When one He atom in Hf₂Si₂O₅N₂ (amorphous) (at one cell's lowest site, centred 2.97 Å from the nearest atom of the undisturbed glass, closest contact He to O 2.98 Å, at rest) is calculated with r2SCAN+rVV10 (remark: a learned potential made the glass), the highest harmonic frequency from the guest-only partial Hessian is 120 cm⁻¹ and the 2nd highest harmonic vibrational wavenumber of the guest in the rigid glass is 90 cm⁻¹.

When one He atom in amorphous As2Se3 (at one cell's bottleneck, centred 2.08 Å from the nearest atom of the undisturbed glass, closest contact He to Se 2.61 Å, at the transition state) is calculated with r2SCAN+rVV10 (remark: a learned potential made the glass; a lower path may be missing), the highest harmonic frequency from the guest-only partial Hessian is 390 cm⁻¹ and the 2nd highest harmonic vibrational wavenumber of the guest in the rigid glass is 320 cm⁻¹.

When one Ar atom in Sc₂O₃ (amorphous) (at one cell's lowest site, centred 2.06 Å from the nearest atom of the undisturbed glass, closest contact Ar to O 2.53 Å, at rest) is calculated with r2SCAN+rVV10 (remark: a learned potential made the glass; bonds of the glass change), the highest harmonic frequency from the guest-only partial Hessian is 290 cm⁻¹, the 2nd highest harmonic vibrational wavenumber of the guest in the rigid glass is 160 cm⁻¹ and the harmonic wavenumber ν̃ of the 3rd highest guest mode in a rigid glass matrix is 110 cm⁻¹.

We ran r2SCAN+rVV10 on one He atom in amorphous SiOCN with 11% H (modelled as Si40O40N18C10H14) (at one cell's bottleneck, in a ring of 8 Si, 2 C, 1 N and 5 O atoms, centred 2.14 Å from the nearest atom of the undisturbed glass, closest contact He to H 2.19 Å, at the transition state) (remark: the glass is a bond-switching model) and found that its highest harmonic frequency from the guest-only partial Hessian is 460 cm⁻¹ and its 2nd highest harmonic vibrational wavenumber of the guest in the rigid glass is 140 cm⁻¹.